Computed values

crystal & space group & case & theory & remark & result \\
\hline
HfCoGe2 & Pbam & - & DFT-PBEsol & - & compression modulus 167 GPa \\
La5Ga2Bi & I4/mcm & (0 0 1) surface plane & r2SCAN+rVV10 & - & surface energy γ 0.8 J/m² \\
Sc3MoN4 & P2/c & - & DFT-HSE06 & - & calculated smallest direct gap 1.46 eV; calculated band gap with SOC 1.27 eV \\
CsBi2CuS4 & Cmc21 & - & r2SCAN+rVV10 & - & magnetization M 0.0 μ_B/atom \\
RbCuO & I4/mmm & - & DFT-r2SCAN & - & ΔH_f -1.1 eV per atom \\
In3VO6 & R-3 & (11-23) surface plane & r2SCAN+U & may be polar & surface energy γ 1.2 J/m² \\
CuHg2AlSe4 & I-42m & (0 0 1) surface plane, against: water & HSE06, as a correction to r2SCAN+rVV10 & - & IP_HSE06 5.42 eV; EA (HSE06) 4.55 eV \\
NaPd6Si4 & P-6m2 & - & DFT-r2SCAN & - & magnetization M 0.0 μ_B/atom \\
Ge3TcS8F48 & C2/m & - & DFT-HSE06 & - & calculated band gap E_g 4.3 eV \\
ErBi2O4I & P4/mmm & - & DFT-HSE06 & 4f levels left out & calculated band gap E_g 2.2 eV \\
YCr(BO3)2 & R-3 & - & r2SCAN+U & - & compression modulus 177 GPa \\
KOs2O6 & P-1 & (101) surface & r2SCAN+rVV10 & - & surface energy γ 0.9 J/m² \\
Ti5N2 & C2/c & (3 1 0) surface plane & r2SCAN+rVV10 & - & surface energy γ 2.7 J/m² \\
ordered In0.125Al0.875N & Cm & (0 0 1) surface plane & r2SCAN+rVV10 & - & surface energy γ 2.3 J/m² \\
Mn2Al5 & P63/mmc & (11-20) surface plane & DFT-r2SCAN & - & vacuum work function 4.1 eV \\
Hf2(CN2)N2 & P-3m1 & - & DFT-HSE06 & - & calculated smallest direct gap 3.87 eV; calculated band gap with SOC 3.53 eV \\